Calculated properties

With r²SCAN, we obtain for B2NSb [Cm] a volume of 12.7 Å³/atom.